First-principles data

Q: What does HSE06 on r2SCAN geometries give for an O atom (bonded to 2 Ga and 1 Zn; 3.95 Å from the defect) at an O vacancy holding two H (charge +2; as one H on metal and a hydroxyl; the missing O was bonded to 1 In, 1 Ga and 2 Zn; nearest metals Ga at 1.8 Å, In at 2.1 Å, Zn at 2.4 Å, Zn at 2.5 Å and In at 3.5 Å) in amorphous InGaZnO4 (cooled at 270 K/ps) (remark: such values missed their lab check; a learned potential made the glass)?
A: The quadrupole coupling C_Q of ¹⁷O is -3.94 MHz.